Calculated properties

crystal  system  theory  remark  change in adsorption energy from the clean surface (positive if weaker) [eV]
H adatom on acetylacetonate-covered Ru(0001) (1.9 ligands nm⁻²)  1.59 nm² cell, acac: acetylacetonate  RPBE//rev-vdW-DF2  the same calculation in rev-vdW-DF2 missed its lab check on clean surfaces; the clean surface's cell may differ in width  0.12
H adatom on acetylacetonate-covered Ir(111) (1.9 ligands nm⁻²)  1.61 nm² cell, acac: acetylacetonate  rev-vdW-DF2  this method missed its lab check on clean surfaces; the clean surface's cell may differ in width  0.02
H₂(ads) on H-precovered Rh(111) with an H areal density of 13.9 × 10^14 cm⁻²  supercell area of 1.01 nm²  optB88-vdW//rev-vdW-DF2  the same calculation in rev-vdW-DF2 missed its lab check on clean surfaces; it may split as it lands  0.28
SiH3SiHSiH3 adsorbed on Ru/Si-terminated CsCl-type RuSi(110) precovered with 1.2 dmbd per nm²  1.7 nm² cell, dmbd: 2,3-dimethylbutadiene  r2SCAN+rVV10//rev-vdW-DF2  the same calculation in rev-vdW-DF2 missed its lab check on clean surfaces; a bond is so stretched that an adsorbate may be little more than its pieces; an adsorbed state may be short-lived; the clean surface's cell may differ in width  0.58
O adatom on Mo(110) already carrying 1.1 C₆H₆ species/nm²  supercell area of 1.75 nm²  optB88-vdW//rev-vdW-DF2  the same calculation in rev-vdW-DF2 missed its lab check on clean surfaces; the clean surface's cell may differ in width  -0.04
AlH3(N(CH3)3) adsorbed on Al-terminated θ-CuAl2(001) precovered with 2.2 acac per nm²  1.83 nm² cell, acac: acetylacetonate  optB88-vdW//rev-vdW-DF2  the same calculation in rev-vdW-DF2 missed its lab check on clean surfaces; the surface itself rearranges; the layer rearranges into a higher form than its reference, and a lower one may exist; the layer has a lower arrangement that the search missed; the clean surface's cell may differ in width  0.17
TiCl4 adsorbed on Si-terminated C54-TiSi2(111) precovered with 10.3 Cl per nm²  1.36 nm² cell  r2SCAN+rVV10//rev-vdW-DF2  the same calculation in rev-vdW-DF2 missed its lab check on clean surfaces; the surface itself rearranges; the layer rearranges into a lower form than its reference; it may split as it lands; may include a further rebuilding of the surface; it binds differently on the clean surface  0.30
Al(CH3)3 adsorbed on Al-terminated RuAl(100) precovered with 2.5 acac per nm²  1.61 nm² cell, acac: acetylacetonate  rev-vdW-DF2  this method missed its lab check on clean surfaces; the clean surface's cell may differ in width; it binds differently on the clean surface  0.01
Ni(iPr-amd)2 adsorbed on Ni/Si-terminated NiSi(111) precovered with 2.6 H per nm²  1.54 nm² cell, iPr-amd: N,N'-diisopropylacetamidinate  rev-vdW-DF2  this method missed its lab check on clean surfaces; the surface itself rearranges; the layer rearranges into a higher form than its reference, and a lower one may exist; it binds differently on the clean surface  0.63
Cp adsorbed on Al/Ni-terminated NiAl(110) precovered with 6.4 Al(CH3) per nm²  0.94 nm² cell  rev-vdW-DF2  this method missed its lab check on clean surfaces; it binds differently on the clean surface  1.72